ordered Ge0.5Si0.5O2 (P2) | GGA-PBE | average Ge-site bond length (4 nearest neighbors): 1.754 Å
Ge2CO6 (C2) | GGA-PBE (remark: doubtful) | average Ge-site bond length (4 nearest neighbors): 1.787 Å
GeSi3C (C2/m) | GGA-PBE | average Ge-site bond length (4 nearest neighbors): 2.380 Å
ordered CdGe0.5Si0.5N2 (Pc) | GGA-PBE | average Ge-site bond length (4 nearest neighbors): 1.873 Å